Computed values

We ran r2SCAN meta-GGA on CoBe [Pm-3m] and found that its mean Bader charge on cobalt atoms is -1.56 e and its mean Bader charge on beryllium atoms is 1.56 e. When Sr<sub>3</sub>Cu<sub>2</sub>IrO<sub>9</sub> [P-3m1] is calculated with r2SCAN meta-GGA, the mean Bader charge on strontium atoms is 1.64 e, the mean Bader charge on copper atoms is 1.45 e, the mean Bader charge on iridium atoms is 2.24 e and the mean Bader charge on oxygen atoms is -1.12 e. When YCu2GaAl [P4/nmm] is calculated with r2SCAN meta-GGA, the average Bader volume per Y atom is 15.9 Å3, the average Bader volume per Cu atom is 19.9 Å3, the average Bader volume per Ga atom is 18.0 Å3 and the average Bader volume per Al atom is 10.9 Å3. We ran r2SCAN+U on CsFeGaF<sub>6</sub> [Imma] and found that its magnetization M is 0.00 μ_B/atom. When Mg<sub>2</sub>AgAu<sub>3</sub> [C2/m] is calculated with r2SCAN meta-GGA, the imaginary part of the interband dielectric function at 0.5 eV is 80, the imaginary part of the interband dielectric function at 0.75 eV is 60, the imaginary part of the interband dielectric function at 1 eV is 47, the imaginary part of the interband dielectric function at 1.25 eV is 29, the imaginary part of the interband dielectric function at 1.5 eV is 23 and the imaginary part of the interband dielectric function at 2 eV is 12. When Hf3MoFe8 [R3m] is calculated with r2SCAN meta-GGA, the ΔE<sub>f</sub> is -0.14 eV/atom. When AgTeS2Br [P21/m] is calculated with r2SCAN+rVV10, the bandgap calculated with spin–orbit coupling (SOC) is 0.00 eV. We ran r2SCAN meta-GGA on Pt<sub>2</sub>CuZn<sub>3</sub> [P-3m1] and found that its occupation n_5d per Pt atom is 9.4, its centroid of the occupied Pt 5d PDOS (E<sub>F</sub> = 0) is -3.58 eV, its occupation n_3d per Cu atom is 9.8, its centroid of the occupied Cu 3d PDOS (E<sub>F</sub> = 0) is -3.13 eV, its occupation n_3d per Zn atom is 10 and its centroid of the occupied Zn 3d PDOS (E<sub>F</sub> = 0) is -7.60 eV. When CsCrF<sub>3</sub> [I4/mcm] is calculated with r2SCAN+U, the Néel temperature is 71 K, the mean-field critical temperature is 100 K, the Curie–Weiss temperature is 45 K, the bandwidth of spin-wave excitations is 22 meV, the maximum magnon velocity is 2.9 km/s and the minimum spin-wave velocity is 2.0 km/s. We ran r2SCAN meta-GGA on MgPdAgIn [F-43m] and found that its dip position in the reflection spectrum is 540 nm and its minimum reflectance of the dip is 18 %. We ran r2SCAN+rVV10 shifted to the HSE06 gap on C<sub>16</sub>H<sub>15</sub>FN<sub>2</sub>O<sub>4</sub> [P-1] and found that its refractive index n at 37° from [100] (λ = 589 nm) is 1.63, its index of refraction at 32° to the b-axis for a wavelength of 589 nm is 1.68 and its refractive index at 35° from [001] at a wavelength of 589 nm is 1.84. We ran r2SCAN meta-GGA on MgRhF6 [P312] and found that its electron effective mass is 36.00 m₀. When BaRhSi<sub>2</sub> [Cmcm] is calculated with r2SCAN meta-GGA, the barium 5d density of states at the Fermi energy per eV per barium atom is 0.31, the rhodium 4d density of states at the Fermi energy per eV per rhodium atom is 0.36 and the silicon 3p density of states at the Fermi energy per eV per silicon atom is 0.30. We ran r2SCAN+U on MnPaNpO<sub>6</sub> [P2<sub>1</sub>/c] and found that its minimum Mn–O interatomic distance is 2.01 Å, its minimum Np–O interatomic distance is 2.03 Å and its minimum Pa–O interatomic distance is 2.08 Å. When HfCu<sub>2</sub>Au<sub>2</sub> [R-3m] is calculated with r2SCAN meta-GGA, the reflectivity for light of wavelength 450 nm is 47 %, the reflectivity for light of wavelength 550 nm is 45 %, the reflectivity for light of wavelength 633 nm is 47 % and the reflectivity for light of wavelength 650 nm is 47 %. We ran r2SCAN meta-GGA on Ag<sub>6</sub>Se<sub>2</sub>ClF [R3] and found that its occupation n_4d per Ag atom is 9.8, its VBM-referenced center of mass of the occupied Ag 4d partial DOS is -3.25 eV, its occupation n_4p per Se atom is 4.8, its VBM-referenced center of mass of the occupied Se 4p partial DOS is -2.55 eV, its occupation n_3p per Cl atom is 5.6 and its VBM-referenced center of mass of the occupied Cl 3p partial DOS is -2.88 eV. When Ca<sub>3</sub>Zn<sub>4</sub>Sn<sub>4</sub> [Immm] is calculated with r2SCAN meta-GGA, the imaginary part of the interband dielectric function at 0.5 eV is 33, the imaginary part of the interband dielectric function at 0.75 eV is 23, the imaginary part of the interband dielectric function at 1 eV is 17, the imaginary part of the interband dielectric function at 1.25 eV is 18, the imaginary part of the interband dielectric function at 1.5 eV is 25 and the imaginary part of the interband dielectric function at 2 eV is 34. When Sr<sub>4</sub>Sb<sub>3</sub> [I-43d] is calculated with r2SCAN+rVV10, the mean Bader charge on strontium atoms is 1.37 e and the mean Bader charge on antimony atoms is -1.83 e. We ran r2SCAN meta-GGA on strontium thiogallate [I422] and found that its VB1–VB2 splitting is 0.00 eV. We ran r2SCAN meta-GGA on YPt<sub>4</sub>Zn [F-43m] and found that its ħω_p (intraband, unscreened) is 4.30 eV, its ħω of the lowest plasmon is 10.43 eV, its fraction of incident sunlight absorbed by an opaque specimen is 40 %, its luminous transmittance of a 10 nm thick film is 17 % and its ⟨ε<sub>2</sub>^inter⟩ (800–2500 nm) is 39. We ran HSE06 hybrid DFT on TlScGeBr6 [P312, no. 149] and found that its calculated minimum vertical gap between the valence and conduction bands is 3.62 eV, its bandgap calculated with spin–orbit coupling (SOC) is 3.37 eV and its calculated minimum vertical band gap in the presence of SOC is 3.55 eV. We ran r2SCAN meta-GGA on Na3Ag3W2O6F6 [R-3] and found that its V<sub>zz</sub>(W) is 18.5 ×10²¹ V/m², its W quadrupolar asymmetry parameter η<sub>Q</sub> is 0.00, its V<sub>zz</sub>(O) is -1.46 ×10²¹ V/m², its O quadrupolar asymmetry parameter η<sub>Q</sub> is 0.54, its abs(C<sub>Q</sub>) for O is 0.905 MHz and its O NQR frequency ν<sub>NQR</sub> (highest line) is 0.258 MHz. When Y<sub>2</sub>Rh<sub>3</sub>IrGe<sub>4</sub> [P-4m2] is calculated with r2SCAN meta-GGA, the ħω_p (intraband, unscreened) is 3.85 eV, the unscreened plasma energy (minimum over polarisation directions) is 3.41 eV, the ħω of the lowest plasmon is 15.16 eV, the fraction of incident sunlight absorbed by an opaque specimen is 45 %, the luminous transmittance of a 10 nm thick film is 30 % and the width of the hyperbolic frequency range is 0.00 eV. We ran r2SCAN+rVV10 on Y<sub>2</sub>AuSb<sub>4</sub> [P-4m2] and found that its imaginary part of the interband dielectric function at 0.5 eV is 37, its imaginary part of the interband dielectric function at 0.75 eV is 25, its imaginary part of the interband dielectric function at 1 eV is 26, its imaginary part of the interband dielectric function at 1.25 eV is 22, its imaginary part of the interband dielectric function at 1.5 eV is 12 and its imaginary part of the interband dielectric function at 2 eV is 12.